Simulation summary

When cesium tin(IV) chloride (space group I4/mmm, tetragonal) is calculated with MACE-MPA-0 (machine-learned potential), the formation energy is -1.66 eV per atom.
We ran PBEsol on WSnS2Te2 (space group Imm2) and found that its formation energy is -0.27 eV per atom.
We ran LDA on SiSn (space group P63/mmc, hexagonal) and found that its formation energy is 0.32 eV per atom.
We ran PBE on LaBiAl2O6 (space group P4/mmm) and found that its formation energy is -2.67 eV per atom.
When Mg2SnGeO6 (space group R3) is calculated with r2SCAN (remark: doubtful: it includes the strain energy of another functional's geometry), the formation energy is -2.30 eV per atom.
We ran r2SCAN on RuMnTi2 (space group P4/mmm, tetragonal) (remark: doubtful: it includes the strain energy of another functional's geometry) and found that its formation energy is -0.49 eV per atom.
When D022 hafnium trialuminide is calculated with vdW-DF-cx, the formation energy is -0.39 eV per atom.
We ran LDA on GeSb2Se4 (space group I-4m2, tetragonal) (remark: doubtful: it includes the strain energy of another functional's geometry) and found that its formation energy is -0.16 eV per atom.
We ran PBE+D3(BJ) on GeMgO2 (space group P21/m) and found that its formation energy is -1.83 eV per atom.
We ran PBE+D3(BJ) on tantalum ditelluride (space group Pnma, orthorhombic) and found that its formation energy is -0.34 eV per atom.
When BiKGe2O6 (space group I-42m, tetragonal) is calculated with MACE-MPA-0 (machine-learned potential), the formation energy is -1.56 eV per atom.
We ran r2SCAN on SnGeSiN4 (space group Pm, monoclinic) (remark: doubtful: it includes the strain energy of another functional's geometry) and found that its formation energy is -0.38 eV per atom.